DFT results

With DFT (LDA), we obtain for the indium vanadium selenide InVSe4 [P2/m, No. 10] a magnetic moment of 0.00 μB/atom.